- Co2Cu5Ni5 (space group C2/m, No. 12): EAM (force field) (remark: without LO-TO splitting) ω_max(Γ) 304 cm-1